Computed values

Within transition-state theory on r2SCAN+rVV10, the etch step (*Si)2(*SiH)SiF + HF(g) → (*Si)(*SiH)SiF2 + *SiH (HF breaking the Si-Si back bond; doped with P; P in place of a subsurface Si, two bonds from the site) on H-terminated Si(100)-(2×1) (one H per dimer atom) (1.18 nm² surface cell) (remark: this method missed its lab check on barriers; a state is metallic, and so sensitive to the k-mesh; for very heavy doping, and the dopant's effect is uncertain by about 0.1 eV) is found to have a log10 of the rate of crossing the barrier in s⁻¹ (from the gas at 1 Torr, per free site, 25 °C) of -14.8, a log10 of the rate of crossing the barrier in s⁻¹ (from the gas at 1 Torr, per free site, 250 °C) of -7.1, a log10 of the rate of crossing the barrier in s⁻¹ (from the gas at 1 Torr, per free site, 600 °C) of -2.8, a log10 of the rate constant of crossing the barrier in s⁻¹ (from the adsorbed state, 25 °C) of -11.5, a log10 of the rate constant of crossing the barrier in s⁻¹ (from the adsorbed state, 250 °C) of -1.1 and a log10 of the rate constant of crossing the barrier in s⁻¹ (from the adsorbed state, 600 °C) of 4.4.

Within transition-state theory on HSE06-D3(BJ)//r2SCAN+rVV10, the etch step (*O)2SiF2 + ClF3(g) → (*O)SiF3 + *OClF2 (ClF3 breaking the Si-O back bond) on a-SiO2 with F at an areal density of 4.1 × 10¹⁴ cm⁻² (fourfold-coordinated Si, initially 1.56/1.58 Å from its F neighbors and 1.60/1.61 Å from its O neighbors, 1.61 Å bond dissociates, 1.45 nm² simulation cell) (remark: r2SCAN+rVV10 missed its lab check on barriers; a lower path may exist; one patch of a glass that a learned potential made; one site of one small amorphous model; the surface is metastable, as it has a lower form) is found to have a log10 of the rate of crossing the barrier in s⁻¹ (from the gas at 1 Torr, per free site, 25 °C) of -11.1, a log10 of the rate of crossing the barrier in s⁻¹ (from the gas at 1 Torr, per free site, 250 °C) of -6.1, a log10 of the rate of crossing the barrier in s⁻¹ (from the gas at 1 Torr, per free site, 600 °C) of -3.2, a log10 of the rate constant of crossing the barrier in s⁻¹ (from the adsorbed state, 25 °C) of -5.1, a log10 of the rate constant of crossing the barrier in s⁻¹ (from the adsorbed state, 250 °C) of 2.1 and a log10 of the rate constant of crossing the barrier in s⁻¹ (from the adsorbed state, 600 °C) of 6.0.